crystal, symmetry, case, method, cell volume per atom [A^3/atom]
NiCrF6, R-3, -1% (0001) biaxial strain, PBEsol, 11.2
Cd2Sn4S3Te3, P2/m, -, r2SCAN, 27.8